## monoclinic CaMgAg<sub>2</sub>Au<sub>3</sub> (C2)
r²SCAN results
average nearest-neighbor distance around Ag (CN = 10): 2.902 Å
average nearest-neighbor distance around Au (CN = 10): 2.939 Å